compound, system, theory, remark, result
Fe + Se system (two neutral atoms in free space), "lowest electronic state found, spin-unrestricted", scalar-relativistic ωB97M-V, unlike r2SCAN's, net number of unpaired spins at a separation of 0.4 Å 0.00; net number of unpaired spins at a separation of 0.45 Å 0.00; net number of unpaired spins at a separation of 1.3 Å 2; net number of unpaired spins at a separation of 1.4 Å 2; net number of unpaired spins at a separation of 1.5 Å 2
SiH4 adsorbed on the fluorinated m-HfO2(-111) surface with a surface F density of 18.3 nm⁻², "coverage 0.76 per nm², intact", r²SCAN+rVV10 in VASP, "not checked against measurements; the surface is metastable, as it has a lower form", E_ad (negative values indicate attraction to the surface) -0.33 eV
gaseous SnH2Et⁻, "singlet, anion of: ethyldihydridotin", ωB97X-D3(BJ), -, ZPVE 2.054 eV
gas-phase reaction Hf(OtBu)4 + HF → HfF(OtBu)3 + tBuOH, -, transition-state theory on r²SCAN-D4//PBE0-D3(BJ), not checked against measurements; the saddle lies below the separated products; the reactants first form a complex; the barrier from the reactants' complex may be much higher, log10 of the reaction frequency per molecule (s⁻¹) in 100 Pa of co-reactant at 200 °C 6.8; log10 of the reaction frequency per molecule (s⁻¹) in 100 Pa of co-reactant at 300 °C 5.7; log10 of the reaction frequency per molecule (s⁻¹) in 100 Pa of co-reactant at 400 °C 5.0
Au diffusion along the Σ9 (221)[1-10] symmetric tilt grain boundary in fcc Cu, -, r²SCAN, this method missed its lab check, "segregation energy from the Cu lattice interior, most stable bulk site as reference (negative = stable segregation) -0.23 eV"
gas-phase reaction Ir(acac)(C4H6) → Ir(acac) + butadiene, "C4H6: butadiene, acac: acetylacetonato", ωB97M(2)//PBE0-D3(BJ), not checked against measurements, bond dissociation enthalpy (BDE) at 298 K 430.0 kJ mol⁻¹
reaction between surface-bound Al(CH3) and H that leaves Al and CH4 adsorbed on the (0001) plane of ruthenium, -, optB88-vdW//rev-vdW-DF2, this method puts whole depositions too far uphill, reaction energy with each species adsorbed separately 0.64 eV
"a free-standing (11-20) film of 6 cation layers cut from α (corundum, R-3c) Al2O3", "indexed on a 4.8 × 4.8 × 13.0 Å cell, with 2 HCl taken up on each face per 36 Å² cell", LDA on r²SCAN+rVV10 geometries, not checked against measurements, "E_surf (mean of both faces, relative to the crystal and free HCl at 0 K) 0.46 J/m2; relative energy (bulk R-3c corundum plus free HCl at 0 K taken as zero) 84.7 meV per cation; E_ads per HCl on the clean slab (negative if exothermic) -2.159 eV"
Ag + Bi system (two neutral atoms in free space), "lowest electronic state found, head-on collision, by centre-of-mass energy", scalar-relativistic r²SCAN, "not checked against measurements; lacks spin-orbit coupling, which matters here", distance of closest approach at 1 eV 2.089 Å; distance of closest approach at 3 eV 1.978 Å; distance of closest approach at 10 eV 1.780 Å; distance of closest approach at 30 eV 1.553 Å; distance of closest approach at 100 eV 1.281 Å
amorphous 4:1:1 indium-gallium-zinc oxide, "O atom (neighbours Ga at 1.96 Å (which has 4 O), In at 2.11 Å (5 O), In at 2.16 Å (5 O), In at 2.65 Å (6 O); 1.96 Å from the defect) at an O vacancy (charge +2; the missing O was bonded to 3 In and 1 Ga; nearest metals In at 2.2 Å, In at 2.3 Å, In at 2.4 Å, Ga at 2.4 Å and In at 3.1 Å), 1 eV broadening, energy scale calibrated to ZnO's measured peak", LAK with a full core hole on r²SCAN geometries, such values missed their lab check; a learned potential made the glass, onset energy of the oxygen K-edge NEXAFS spectrum at the 0.25 Mb level 531.67 eV; O K-edge absorption centroid position in the 528–548 eV window 538.43 eV; O K-edge XAS peak position (1st of 3 peaks) 533.6 eV; O K-edge photoabsorption peak location (no. 2 of 3) 539.9 eV; O K-edge absorption peak energy (3rd of 3 peaks) 545.3 eV
bare Pt(111), "one impact of a neutral 6.8 eV Xe atom, incident at 30° from the normal, on a line that passes 1.00 Å from Pt at the top and 1.90 Å from Pt at the top, slab at 0 K, depths below the host's highest atom, negative above it", r²SCAN molecular dynamics, "one trajectory, not a mean", instantaneous penetration depth of the projectile at 1.3 fs -4.41 Å; instantaneous penetration depth of the projectile at 24 fs -3.78 Å; instantaneous penetration depth of the projectile at 44.4 fs -3.21 Å; instantaneous penetration depth of the projectile at 64.9 fs -2.65 Å; instantaneous penetration depth of the projectile at 86.4 fs -2.10 Å; instantaneous penetration depth of the projectile at 107.2 fs -1.73 Å
amorphous In-Ga-O with In:Ga = 3:1, "In atom (bonded to 4 O; to 5 O without the defect; 2.02 Å from the defect) at an O vacancy (charge 0; the missing O was bonded to 2 In and 1 Ga; nearest metals Ga at 1.6 Å, In at 2.0 Å, In at 2.2 Å, Ga at 3.0 Å and In at 3.5 Å)", r²SCAN, not checked against measurements; a learned potential made the glass; with the core hole its sign may differ, "initial-state indium 1s core-electron binding energy minus its mean value in the film without defects 0.20 eV; In 1s binding energy shift without final-state effects, relative to the same atom in the absence of the defect 0.49 eV"
amorphous In-Ga-O with In:Ga = 1:1, "O atom (bonded to 1 In and 2 Ga; 3.72 Å from the defect) at an O vacancy holding two H (charge 0; as two H on metals; the missing O was bonded to 2 In and 1 Ga; nearest metals Ga at 1.9 Å, In at 2.1 Å, In at 2.2 Å, Ga at 3.6 Å and In at 3.7 Å)", r²SCAN, not checked against measurements; a learned potential made the glass; with the core hole its sign may differ, "initial-state oxygen 1s core-electron binding energy minus its mean value in the film without defects -0.14 eV; O 1s binding energy shift without final-state effects, relative to the same atom in the absence of the defect -0.05 eV"
cubic AlSb, "As at the Sb position, neutral, 1e20 defects/cm³", HSE06 (partly with r²SCAN force constants) + T-matrix and Boltzmann transport, the same calculation in r2SCAN missed its lab check, mean inverse phonon lifetime at 0.5 THz from defect-induced force-constant changes alone 0.0021 ns⁻¹; mean inverse phonon lifetime at 1 THz from defect-induced force-constant changes alone 0.050 ns⁻¹; mean inverse phonon lifetime at 1.5 THz from defect-induced force-constant changes alone 0.63 ns⁻¹; mean inverse phonon lifetime at 2 THz from defect-induced force-constant changes alone 5.3 ns⁻¹; mean inverse phonon lifetime at 3 THz from defect-induced force-constant changes alone 13 ns⁻¹
the 180° domain wall on (11-20) in wurtzite Al0.833Sc0.083Ga0.083N, "the armchair inversion boundary, one random arrangement of 240 sites", r²SCAN+rVV10, -, d_mean(Al) inside a domain 1.895 Å; d_mean(Sc) inside a domain 2.055 Å; d_mean(Ga) inside a domain 1.945 Å; Al mean bond length (domain wall) 1.889 Å; Sc mean bond length (domain wall) 2.050 Å; Ga mean bond length (domain wall) 1.937 Å
gas-phase dissociative electron attachment e⁻ + Ti(OMe)3(SMe) → Ti(OMe)2(SMe) + OCH3⁻, -, ωB97M-V//ωB97X-D3(BJ), not checked against measurements, thermochemical threshold E_th(0 K) 2.43 eV
BHCl2 adsorbed on Ni(111), -, detailed balance with unit sticking on r²SCAN+rVV10//rev-vdW-DF2, the same calculation in rev-vdW-DF2 missed its lab check on binding energies, log10(k_des/s⁻¹) at 200 °C -3.1; log10(k_des/s⁻¹) at 300 °C 0.4; log10(k_des/s⁻¹) at 400 °C 2.7
Cu_6 cluster on α-cristobalite SiO2(101) (4.9 Si-H/nm²), lowest flat-lying form, r²SCAN+rVV10, the flat form isn't level, "shortest Cu-Cu bond length in the cluster 2.30 Å; distance to the nearest surface H atom 1.65 Å; Σq_Bader over the cluster atoms 0.05 e; Hirshfeld net spin population N↑ − N↓ of the cluster 0.0 Bohr magnetons; cluster–support adhesion energy, E_adh (gas-phase cluster fixed in the adsorbed geometry as reference, positive for binding) 1.31 eV"
I atom adsorbed on the Co/Si-terminated (100) surface of CoSi, -, optB88-vdW//rev-vdW-DF2, the same calculation in rev-vdW-DF2 missed its lab check, "adsorption energy, with more negative values meaning stronger binding -2.69 eV; formation energy referenced to gas-phase HI and H2 -1.61 eV"
reduced-density amorphous InGaZnO4 (ρ = 5.24 g cm⁻³), "O atom (bonded to 2 In and 1 Zn; 3.64 Å from the defect) at an O vacancy (charge 0; the missing O was bonded to 1 In and 2 Zn; nearest metals Zn at 1.6 Å, In at 1.8 Å, Zn at 2.1 Å, Zn at 3.8 Å and In at 4.0 Å)", HSE06 on r²SCAN geometries, such values missed their lab check; a learned potential made the glass, C_Q (e²qQ/h) of ¹⁷O 2.35 MHz
amorphous In-Zn-O with In:Zn = 1:1, "Zn atom (bonded to 4 O; 3.04 Å from the defect) at an O vacancy holding two H (charge 0; as two H on metals; the missing O was bonded to 4 In; nearest metals In at 2.1 Å, In at 2.2 Å, In at 2.2 Å, In at 2.3 Å and Zn at 3.5 Å)", HSE06 on r²SCAN geometries, such values missed their lab check; a learned potential made the glass, C_Q(⁶⁷Zn) 24.4 MHz
adsorbed NO on the Si termination of C49-TiSi2(021) (indexed with a < c < b), -, r²SCAN+rVV10//rev-vdW-DF2, the same calculation in rev-vdW-DF2 missed its lab check; the surface itself rearranges, "adsorption energy, with more negative values meaning stronger binding -2.70 eV; formation energy relative to NH3(g), H2O(g) and H2(g) 1.76 eV"
gas-phase dissociative ionization e⁻ + Hacac → CH3C(O)CHC(CH2)OH⁺ (rearranged) + H + 2 e⁻, parent molecule: acetylacetone (enol), ωB97M-V//ωB97X-D3(BJ), -, thermochemical threshold E_th(0 K) 12.27 eV
short-circuited Ru(0001)/Hf0.5Zr0.5O2(111)/Ru(0001) capacitor with a polar Pca2_1 film, "6 cation planes thick, ordered alloy, at +1% biaxial strain, hcp Ru strained to fit the film, abrupt single-domain model, polarization counted from cubic fluorite, at the interface that the polarization points toward", r²SCAN+rVV10, not checked against measurements, d_int (last cation plane of the film to first plane of the electrode) 2.78 Å; Δz_buckling (first electrode layer) 0.15 Å; areal Bader charge density of the nearer half of the electrode -0.71 e/nm²; ⟨q_Bader⟩ of the film's outermost O atoms -1.27 e; maximum vertical offset Δz of the film's O from its outermost cations (positive toward the electrode) 0.78 Å